H5BNCl (space group Cmc21)
functional: r2SCAN + SOC
hole-band spin splitting: 0.00 meV
SOC-induced conduction-band spin splitting: 0.00 meV